We ran r2SCAN+rVV10 on the (100) Ga4HgAs4Te surface (P1) (remark: may be polar) and found that its surface energy σ is 0.77 J/m².
We ran HSEsol on ZnCdP4 (C2) and found that its volume per atom is 21.6 Å³/atom.
When BiCaNaRb2Se (P4/nmm) is calculated with r2SCAN+rVV10, the magnetic moment per atom is 0.00 μ_B/atom.
When scheelite-type ReNaO4 is calculated with DFT-HSE06, the calculated smallest direct band-gap energy Eg,dir is 5.05 eV and the calculated band-gap energy (incl. SOC) is 5.00 eV.
We ran DFT-r2SCAN on NdN (Fm-3m) and found that its ΔHf is -1.59 eV atom⁻¹. As measured, it has a formation enthalpy of -73 kcal/mol (NaCl type).
When the (11-20) Fe5TiSi4 surface (R-3m) (NM calculation) is calculated with DFT-r2SCAN, the surface energy σ is 2.41 J/m².
We ran DFT-r2SCAN on SnHfRb2Cs6O8 (P2_1) and found that its density ρ is 5.06 g/cc, its formation energy with respect to competing phases is -4 meV atom⁻¹ and its E_coh is 4.04 eV atom⁻¹.
We ran r2SCAN+U on MnAlNbO5 (P-1) and found that its density ρ is 4.21 g/cc and its formation energy with respect to competing phases is 76 meV atom⁻¹.
We ran strained cells' levels (r2SCAN, without spin-orbit coupling) on BiGaNaSb3 (Pnma) (temperature: 600, bands: hse06, carriers: electrons, doping: 19) and found that its conduction-band deformation potential is 3.2 eV.
We ran Boltzmann equation in r2SCAN+U on Cu6Cs4O5 (P-62c) (temperature: 300) and found that its average lattice thermal conductivity at 300 K (r2SCAN+U) is 0.32 W/mK, its lattice thermal conductivity along the least conductive direction at 300 K (BTE, r2SCAN+U) is 0.29 W/mK, its lattice thermal conductivity anisotropy κ_max/κ_min at 300 K (r2SCAN+U, BTE) is 1.30, its mean phonon Γ/ω at 300 K (r2SCAN+U BTE) is 7.50 % and its κC/(κP + κC) at T = 300 K (r2SCAN+U phonon BTE) is 61.00 %.
When the (210) PtCs8 surface (I4/m) is calculated with DFT-r2SCAN, the surface energy σ is 0.08 J/m².
We ran r2SCAN+rVV10 on Sb4Te2Se (P-3m1) (temperature: 300) (remark: without scattering by electrons; metallic, and in good metals electrons carry most of the heat; the lattice part leaves out scattering by electrons, so may be too high) and found that its lattice thermal conductivity along the most conductive direction at 300 K (dispersion-corrected r2SCAN) is 4.3 W/mK, its isotopically pure average lattice thermal conductivity at 300 K (r2SCAN, BTE) is 3.02 W/mK, its κL along a at 300 K (BTE, r2SCAN) is 4.30 W/mK, its κph(300 K) parallel to b from the Peierls–Boltzmann equation at the r²SCAN level is 4.30 W/mK and its phonon thermal conductivity along the c axis at 300 K from r2SCAN Boltzmann transport calculations is 0.36 W/mK.